orthorhombic Ga3AlN2As2 (#35) | LAK | electronic density of states near the Fermi level (within about 0.2 eV): 0.072 states/eV per atom
KLaSi4 (Pmmm) | RPBE+D3 | electronic density of states near the Fermi level (within about 0.2 eV): 0.464 states/eV per atom
monoclinic Ir2Pt2GeSi3 (#6), +3% [100] uniaxial strain, lateral dimensions fixed | r²SCAN | electronic density of states near the Fermi level (within about 0.2 eV): 0.161 states/eV per atom | energy relative to the unstrained structure: 15.67 meV/atom | stress along the uniaxial loading direction (positive for tension): 10.66 GPa
rhombohedral Hf2Zr2C3N (#166), -0.8% isotropic strain within the (10-10) plane | PBE | electronic density of states near the Fermi level (within about 0.2 eV): 0.168 states/eV per atom | energy relative to the unstrained structure: 2.799 meV/atom | half-trace of the in-plane stress tensor (compression negative): -4.396 GPa
monoclinic ordered NiSi0.25Ge0.75 (#6), at 6 GPa | PBEsol | electronic density of states near the Fermi level (within about 0.2 eV): 0.278 states/eV per atom
orthorhombic Fe2Co3Pt (#65), -0.8% isotropic strain within the (100) plane | PBEsol | electronic density of states near the Fermi level (within about 0.2 eV): 0.853 states/eV per atom | spin polarization near the Fermi level: -61.18 % | maximum spin magnetic moment on a single atom: 2.703 Bohr magnetons | energy relative to the unstrained structure: 2.267 meV/atom | half-trace of the in-plane stress tensor (compression negative): -3.845 GPa
tetragonal BaHg2As2 (#139), -2.4% axial strain in the [110] direction | WC | electronic density of states near the Fermi level (within about 0.2 eV): 0.196 states/eV per atom | energy relative to the unstrained structure: 2.472 meV/atom | stress along the uniaxial loading direction (positive for tension): -1.347 GPa
cubic MnCoNi2 (#216) | r²SCAN | electronic density of states near the Fermi level (within about 0.2 eV): 0.910 states/eV per atom | mean Fermi speed: 2.449 10⁵ m/s | spin polarization near the Fermi level: -70.02 % | maximum spin magnetic moment on a single atom: 3.476 Bohr magnetons
Zr3Ag (Pm-3m) | PBEsol | electronic density of states near the Fermi level (within about 0.2 eV): 1.303 states/eV per atom | mean Fermi speed: 2.850 10⁵ m/s
Ga2NP (P3m1), at 5 GPa | PBEsol | electronic density of states near the Fermi level (within about 0.2 eV): 0.080 states/eV per atom
cubic Laves phase NaPt2 | LDA (remark: doubtful) | electronic density of states near the Fermi level (within about 0.2 eV): 0.408 states/eV per atom
trigonal Cu2CoAl (#156) | PBEsol | electronic density of states near the Fermi level (within about 0.2 eV): 0.724 states/eV per atom | mean Fermi speed: 3.250 10⁵ m/s | spin polarization near the Fermi level: -39.11 % | direction-averaged ω_p: 5.211 eV | ħω_p,ab: 5.071 eV | c-axis unscreened plasma energy: 5.480 eV
RuCo3GeSi3 (R3), +1.5% biaxial strain in the (0001) plane, other dimensions held | PBEsol | electronic density of states near the Fermi level (within about 0.2 eV): 0.639 states/eV per atom | spin polarization near the Fermi level: -44.76 % | maximum spin magnetic moment on a single atom: 0.289 Bohr magnetons
bcc wolfram | PBEsol | electronic density of states near the Fermi level (within about 0.2 eV): 0.450 states/eV per atom | mean Fermi speed: 8.245 10⁵ m/s | G_H: 157.0 GPa | polycrystalline Young's modulus (Hill): 405.8 GPa | elastic stiffness c11: 547.8 GPa | elastic stiffness c12: 215.1 GPa; vs measured: shear modulus 160.6 GPa (293 K), Young's modulus 400 GPa (bcc), C11 517 GPa (single crystal, 298 K), C12 198 GPa (cubic, single crystal, 293 K)
cubic LiGa (#227), in the LiAl lattice | LDA (remark: doubtful) | electronic density of states near the Fermi level (within about 0.2 eV): 0.144 states/eV per atom
cubic CsKCrF6 (#216), in the CsKMoF6 lattice | LDA | electronic density of states near the Fermi level (within about 0.2 eV): 0.830 states/eV per atom | spin polarization near the Fermi level: 100 %
tetragonal PdCuIn4 (#97) | PBEsol (remark: doubtful: the k-mesh, or the interpolation on it, may be too coarse) | electronic density of states near the Fermi level (within about 0.2 eV): 0.386 states/eV per atom
cubic PtIn2 (#225) | r²SCAN | electronic density of states near the Fermi level (within about 0.2 eV): 0.365 states/eV per atom | mean Fermi speed: 11.85 10⁵ m/s
B2 CoGa | PBEsol | electronic density of states near the Fermi level (within about 0.2 eV): 0.636 states/eV per atom | mean Fermi speed: 2.647 10⁵ m/s
trigonal SnPtSe4 (#164), +0.75% isotropic strain within the (0001) plane | vdW-DF-cx | electronic density of states near the Fermi level (within about 0.2 eV): 0.155 states/eV per atom | energy relative to the unstrained structure: 1.174 meV/atom | half-trace of the in-plane stress tensor (compression negative): 0.905 GPa
fluorite-type vanadium dihydride | PBEsol (remark: doubtful: the average over energy may be far from the value at the Fermi level itself, and can even change the other way) | electronic density of states near the Fermi level (within about 0.2 eV): 0.454 states/eV per atom
orthorhombic MoAg (#51) | PBEsol | electronic density of states near the Fermi level (within about 0.2 eV): 0.823 states/eV per atom | mean Fermi speed: 3.870 10⁵ m/s | direction-averaged ω_p: 5.342 eV | direction-averaged resistivity scaling figure of merit (ρ_0λ): 8.327 10⁻¹⁶ Ω m²
A15 vanadium-gallium (#223) | WC | electronic density of states near the Fermi level (within about 0.2 eV): 1.897 states/eV per atom | maximum spin magnetic moment on a single atom: 0.001 Bohr magnetons
cubic AgAu2Sn (#216) | RPBE | electronic density of states near the Fermi level (within about 0.2 eV): 0.279 states/eV per atom | mean Fermi speed: 9.353 10⁵ m/s
trigonal Fe2PtNi (#156) | PBEsol (remark: doubtful) | electronic density of states near the Fermi level (within about 0.2 eV): 1.016 states/eV per atom | mean Fermi speed: 2.853 10⁵ m/s | spin polarization near the Fermi level: -63.70 % | maximum spin magnetic moment on a single atom: 2.706 Bohr magnetons
LiScZn4Ge4 (P4mm), on the lattice of LiLaZn4Ge4 | PBEsol | electronic density of states near the Fermi level (within about 0.2 eV): 0.279 states/eV per atom
trigonal ReSSe (#164) | vdW-DF-cx | electronic density of states near the Fermi level (within about 0.2 eV): 0.647 states/eV per atom | G_H: 29.17 GPa | polycrystalline Young's modulus (Hill): 74.52 GPa | elastic stiffness c11: 130.3 GPa | elastic stiffness c12: 14.76 GPa | elastic stiffness c13: 39.61 GPa
A15 V3Si (Pm-3n), +3% biaxial strain in the (001) plane | PBEsol | electronic density of states near the Fermi level (within about 0.2 eV): 1.257 states/eV per atom | energy relative to the unstrained structure: 17.89 meV/atom | half-trace of the in-plane stress tensor (compression negative): 9.041 GPa
cubic V2ReRu (#225) | MS2 | electronic density of states near the Fermi level (within about 0.2 eV): 0.967 states/eV per atom
tetragonal BaSnNb2O6 (#123) | PBEsol | electronic density of states near the Fermi level (within about 0.2 eV): 0.305 states/eV per atom
trigonal AuAlO2 (#156) | PBE+D3(BJ) (remark: doubtful) | electronic density of states near the Fermi level (within about 0.2 eV): 0.495 states/eV per atom
monoclinic MnFe2Co (#10), +2% biaxial strain in (001), no Poisson relaxation | r²SCAN | electronic density of states near the Fermi level (within about 0.2 eV): 0.535 states/eV per atom | mean Fermi speed: 3.889 10⁵ m/s | spin polarization near the Fermi level: -45.78 % | maximum spin magnetic moment on a single atom: 3.311 Bohr magnetons